Calculated properties

r2SCAN predicts that a W atom occupying a Ga lattice site in alpha-gallium nitride (charge +3, atom: W with 4 N at 1.88 Å, part of the defect) has a ground-state partial charge on tungsten from Bader analysis of 2.42 e. transition-state theory on r2SCAN+rVV10 predicts that the reaction RuO4 → RuO4* (between the inhibitors) at a full inhibitor layer of benzotriazole (bound by benzotriazole → C6H4N3* + ½ H2; 4.7 per nm²) on clean (111) facet of Cu (1.48 nm² supercell, gas pressure 10 Pa) (remark: not checked against measurements; from a constrained structure, not a true saddle; the adsorbed precursor is ionized, so this holds only at about one per cell; the inhibitors move aside, over an unknown barrier; the top may be a constrained point on the way into the layer; with estimated vibrations) has a log10 of the prefactor of the reaction from the adsorbed state in s⁻¹ at 250 °C of 12.1 and a log k (base 10, k in s⁻¹) for the surface reaction from the adsorbed state at 250 °C of -1.5. r2SCAN predicts that vacant O site in a stack of non-crystalline HfO₂ between TiN(001) contacts with 5.2×10¹⁴ more O atoms per cm² (in a-HfO₂, 4.2 Å from the outermost atomic plane of the electrode at interface 1, coordinated by 4 Hf, 8.6×10¹³ cm⁻²) (remark: one site in one model; includes a wider rearrangement of the stack; only its sign was checked against measurements) has a change in the barrier to electrons at the gate electrode (positive when the effective work function goes up) of -0.45 eV. ωB97M-V//r2SCAN+rVV10 predicts that the ligand transfer F* + BCl3 → Cl* + BFCl2, which hands Cl to a top Si atom (originally bonded to 3 N and 1 F) on β-Si₃N₄(0001) slab whose surface carries 6.0 F atoms and 6.0 NH species per nm² (1.50 nm² supercell) (remark: r2SCAN+rVV10 missed its lab check on barriers) has a barrier height measured from the adsorbed state of 1.55 eV, an apparent activation barrier relative to the separated reactants of 1.14 eV, a transition-state energy relative to the adsorbed products of 1.45 eV and a max_(i<j) (Ej − Ei) along the reaction path, including desorption of 1.55 eV. harmonic transition-state theory on rev-vdW-DF2 predicts that CH₃C(O)CHC(CH₂)O* → CH₂C(O)CHC(CH₂)O* + H* on Ru(0001) (remark: this method missed its lab check on barriers) has a base-10 logarithm of the forward reaction rate constant in s⁻¹ at 200 °C of 11.9, a base-10 logarithm of the forward reaction rate constant in s⁻¹ at 300 °C of 12.1, a base-10 logarithm of the forward reaction rate constant in s⁻¹ at 400 °C of 12.2 and a log10 of the reverse reaction rate per site in s⁻¹ at unit coverages and 300 °C of 6.6. HSE06 on r2SCAN+rVV10 geometries predicts that monoclinic (P21/c) Hf0.5Zr0.5O2 with Y on 6.25% of the cation sites and compensating vacancies on 1.56% of the O sites (clamped to the polar phase's (111) plane at +3% biaxial strain, in its own lowest orientation, one quasi-random Hf15Zr15Y2O63 cell) (remark: not checked against measurements) has a calculated energy band gap (counting any defect levels) of 5.34 eV. PBE0-D3(BJ)//ωB97X-D3(BJ) gives the Cl⁻ + MoCl(OH)⁺ ion-pair channel of gas-phase MoCl₂(OH) under electron impact (remark: not checked against measurements) a thermodynamic threshold (T = 0 K) of 8.52 eV. r2SCAN+rVV10 gives a surface Al atom (bonded to 3 O, and to F of the adsorbate; 0.4 Å above the adsorbate-free surface's top heavy atom) beside intact adsorbed SiF4 on bare α-Al2O3(0001) (coverage 0.73 per nm²) (remark: partly dissociated, with a bond stretched by over 18%; a bond of the surface opens) an Al-O bond length (min) of 1.69 Å, a d_max(Al–O) of 1.86 Å and a surface–adsorbate Al–F bond length of 1.76 Å. HSE06 + one-dimensional multiphonon theory gives a P atom occupying an O lattice site in rock-salt magnesium oxide (spin state with total moment 1 μB for defect charge +2 and 2 μB for defect charge +1) (remark: one charge is never the lowest (negative U); a lower electronic state was found; one vibration describes it poorly; other routes probably dominate; such values missed their lab check badly, and real capture can be far faster) an electron-capture cross section of the +2 charge state at 300 K, direct multiphonon process of 2.1e-17 cm², an electron-capture cross section of the +2 charge state at 150 K, direct multiphonon process of 2.5e-17 cm², an electron-capture cross section of the +2 charge state at 450 K, direct multiphonon process of 3.2e-17 cm², an electron trapping coefficient at 300 K via direct multiphonon emission, trap charge state +2 prior to capture of 4.1e-10 cm³/s and a local Arrhenius activation energy of the electron-capture cross-section σn at about 300 K, trap charge +2 before capture of 0.01 eV. LAK on r2SCAN geometries predicts that an O atom (bonded to 2 In and 1 Ga; 2.88 Å from the defect) at interstitial H (charge -1; as a hydroxyl; nearest metals In at 2.7 Å, In at 2.8 Å, Ga at 3.2 Å, In at 3.5 Å and Zn at 3.5 Å) in a-InGaZnO₄ obtained at a quenching rate of 270 K ps⁻¹ (remark: such values missed their lab check; a learned potential made the glass; it may ionize in a larger cell; metals trap two of the electrons, and in HSE06 such forms are almost never as stable as charge +1) has a ¹⁷O quadrupole coupling C_Q (eQV_zz/h) of 4.40 MHz. binary-encounter-Bethe (BEB) theory on Hartree-Fock orbitals with an ωB97M-V threshold gives gaseous Mo(NH2)4 (name: tetraamidomolybdenum) (remark: not checked against measurements; Hartree-Fock's electronic state may differ from DFT's) a total electron-impact ionization cross section at 50 eV of 15.7 Å², a total electron-impact ionization cross section at 70 eV of 16.6 Å², a total electron-impact ionization cross section at 100 eV of 16.2 Å², a total electron-impact ionization cross section at 200 eV of 13.0 Å², a total electron-impact ionization cross section at 500 eV of 7.73 Å² and a total electron-impact ionization cross section at 1000 eV of 4.71 Å². r2SCAN + defect scattering theory gives a Re atom occupying an Al lattice site in tetragonal copper dialuminide (I4/mcm) (remark: not checked against measurements) an average residual resistivity per at.% over crystal directions, dilute limit of 20.0 μΩ cm per at.%, an a-axis residual resistivity per atomic percent in the dilute limit of 21.6 μΩ cm per at.% and a c-axis residual resistivity per atomic percent in the dilute limit of 16.9 μΩ cm per at.%. HISS predicts that an O vacancy near the interface of La-doped HfO2/SiO2 on Si(001) (0.2 Å into the amorphous HfO2 from interface 2, the first interface of SiO2 with HfO2, total charge 0, reaction: the O vacancy + H2 → 2 H on its cations) (remark: one path at one site in one model; the bonds that change differ from those named; not checked against measurements) has a forward reaction barrier of 0.33 eV, an activation energy for the reverse reaction, Ea,r of 0.77 eV and an EFS − EIS of -0.45 eV. RPBE gives Te impurity at the Σ5 (210)[001] symmetric tilt grain boundary in face-centered cubic Ag (1 solute atom per 0.75 nm²) (remark: only its sign in r2SCAN was checked against measurements) a Rice-Wang change in work of separation per solute atom, solute at its most stable site on either fracture surface (negative if embrittling) of -0.91 eV. ωB97X-D3(BJ) gives the reactant complex of the gas-phase reaction Hf(N(CH3)2)3Cp + SiH3NHSiH3 → Hf(N(SiH3)2)(N(CH3)2)3 + CpH (singlet; second reactant: a molecular model of an imide bridge; surface modeled: silicon nitride) a r_H–C (bond formed during the reaction) of 3.06 Å and a MBO(H–C) for the bond formed during the reaction of 0.00. RPBE//rev-vdW-DF2 gives the reaction Mo(Cp)* + O* → Mo* + cyclo[CH(O)CHCHCHCH]* on Mo(321) (remark: only an estimate, as no saddle converged) an ETS − EIS, with the reactants adsorbed separately as the initial state of 2.23 eV. PBEsol gives the Σ43 (335)[1-10] symmetric tilt grain boundary in bcc W (remark: the same calculation in r2SCAN missed its lab check) a γGB of 2.031 J/m^2. B3LYP-D4/C-PCM with no outer waters predicts that [HfCl₄(H₂O)₂] in aqueous solution (octahedral coordination, spin singlet) has a shortest hafnium–chlorine bond length of 2.414 Å, a greatest distance from Hf to a bonded Cl atom of 2.443 Å and a r(Hf–O_water) of 2.252 Å. CCSD(T)//ωB97X-D3(BJ) predicts that the gas-phase ion-pair formation e⁻ + Me2S → SMe⁻ + CH3⁺ + e⁻ (parent molecule: dimethyl sulfide) (remark: not checked against measurements) has a thermodynamic threshold (T = 0 K) of 11.07 eV. LAK on r2SCAN geometries predicts that an O atom (neighbours Ga at 1.85 Å (which has 4 O), In at 2.09 Å (4 O), In at 2.11 Å (3 O); 3.23 Å from the defect) at an O vacancy holding one H (charge -1; as H on metal; the missing O was bonded to 3 In; nearest metals In at 2.1 Å, In at 2.1 Å, In at 3.1 Å, In at 3.6 Å and Ga at 3.7 Å) in a-In–Ga–Zn–O with cation ratio In:Ga:Zn = 10:1:1 (remark: such values missed their lab check; a learned potential made the glass; it may ionize in a larger cell; metals trap two of the electrons, and in HSE06 such forms are almost never as stable as charge +1; includes a lasting rearrangement of the glass) has a ¹⁷O quadrupole coupling C_Q (eQV_zz/h) of 5.76 MHz and a ηQ of 0.61. ωB97M-V/SMD//B3LYP-D4 with 12 explicit outer waters and a learned potential's vibrations gives the aqueous conversion of [Zr(C2H5NO2)(OH)2(H2O)4]²⁺ (dodecahedral, singlet, ligand bound by 2 carboxyl O, protonated at amine N) to [Zr(C2H5NO2)(OH)2(H2O)5]²⁺ (dodecahedral, singlet, ligand bound by 1 carboxyl O, protonated at amine N) (balanced by liquid water; ligand, in any protonation state: glycinate) (remark: not checked against measurements; unsure by about 10 kJ/mol) a standard Gibbs free energy change at 25 °C of 4.0 kJ mol⁻¹. transition-state theory on optB88-vdW//r2SCAN+rVV10 gives the reaction MoO2Cl2 → MoO2Cl2* (in which the surface's O-Si bond parts) at a full inhibitor layer of aniline (bound by aniline → C6H6N* + H*; 1.4 per nm²) on dried amorphous SiO₂ surface exposing strained Si sites (free OH density 1.4 nm⁻²) (1.45 nm² supercell, gas pressure 10 Pa) (remark: not checked against measurements; one patch of a glass that a learned potential made; the product can fall back, so it assumes a further step that takes 1 s; the slab has a lower form; with estimated vibrations) a log10 of the net rate per site in s⁻¹ at 250 °C, ignoring competing reactions of -3.0, a log10 of the net rate per site in s⁻¹ at 400 °C, ignoring competing reactions of -5.5 and a log10 of the net rate per site in s⁻¹ at 550 °C, ignoring competing reactions of -7.1. harmonic transition-state theory on RPBE//rev-vdW-DF2 predicts that the reaction Rh(C2H4)2(acac)* + O* → Rh(C2H4)2* + CH3C(O)2CHC(CH3)O* on Rh(211) (acac: acetylacetonate) (remark: only an estimate, as no saddle converged) has a log10(kf/s⁻¹) at 200 °C, per site at unit coverages of 3.1, a log10(kf/s⁻¹) at 300 °C, per site at unit coverages of 5.0 and a log10(kf/s⁻¹) at 400 °C, per site at unit coverages of 6.3. r2SCAN predicts that a Zn atom (bonded to 4 O; 3.54 Å from the defect) at interstitial H (charge +1; as a hydroxyl; nearest metals Zn at 2.3 Å, Ga at 2.4 Å, Ga at 2.8 Å, Zn at 3.0 Å and Zn at 3.1 Å) in amorphous ternary oxide containing gallium and zinc in a mole ratio of 1 to 2 (remark: such values missed their lab check; a learned potential made the glass; includes a lasting rearrangement of the glass) has a nuclear quadrupole coupling constant C_Q of ⁶⁷Zn of -4.9 MHz and a ηQ of 0.78. ωB97M-V/SMD//B3LYP-D4 with 12 explicit outer waters plus a DLPNO-CCSD(T) correction found without them predicts that the reaction of [SbF₂(OH)₄]⁻ with HF in water to give [SbF₃(OH)₃]⁻ and H₂O (remark: not checked against measurements, and ωB97M-V/SMD's mean absolute error on binding constants is 1.8 log units) has a log K at 25 °C of 3.1. PBEsol gives monolayer SnTe in the SnS structure (nonpolar phase at the polar phase's lattice constants, under -2% biaxial strain) (remark: not checked against measurements; it has no polar well) a total energy with respect to the polar structure of 0.00 meV per 4-atom cell. r2SCAN gives wurtzite GaN with Zn on 18.8% of the cation sites and compensating vacancies on 6.25% of the N sites (stress-free, one quasi-random Ga39Zn9N45 cell, uniform polarization reversal through the layered hexagonal structure) a ferroelectric polarization Ps along c, half of the total reversal 2P_s of 118.9 μC cm⁻². TASK predicts that W replacing In, plus added H, near the interface of an amorphous HfO₂ layer on amorphous In₃GaZn₂O₈ (z = 6.6 Å into amorphous In₃GaZn₂O₈, with z = 0 at interface 1) (remark: one site in one model; the glass itself may hold the carrier; the same calculation in HSE06 missed its lab check) has a (+4/+3) charge transition level above the a-In₃GaZn₂O₈ VBM of 1.86 eV. rev-vdW-DF2 gives the surface reaction AlI₄* → AlI₃* + I* on the Al-terminated γ-TiAl(110) surface (remark: a reactant or product has no intact minimum) a length of the breaking Al-I bond in the transition state of 3.23 Å, a TS imaginary mode frequency with a frozen slab (absolute value) of 31 cm-1, a net charge on the adsorbate at the saddle point (Bader partitioning) of -1.86 e and a ZPVE correction to the forward barrier height of 0.00 eV. r2SCAN gives antipolar orthorhombic (Pbca) Hf0.5Zr0.5O2 with Ge on 6.25% of the cation sites (clamped to the polar phase's (111) plane at 0% biaxial strain, in its own lowest orientation, one quasi-random Hf15Zr15Ge2O64 cell) (remark: not checked against measurements) a total energy relative to the ferroelectric orthorhombic (Pca2_1) film of 23.1 meV per formula unit. r2SCAN+rVV10 gives AlCl₃ on a free-standing WS₂ monolayer (non-dissociative adsorption, θ = 0.72 nm⁻²) an adsorbate net charge from Bader analysis of 0.01 e and an E_vac(after adsorption) − E_vac(before adsorption) of 0.69 eV. ωB97M-V//ωB97X-D3(BJ) predicts that the removal of one chlorine atom from an isolated HfCl₄(CO) molecule to leave HfCl₃(CO) (remark: not checked against measurements) has a 0 K bond dissociation energy of 4.71 eV.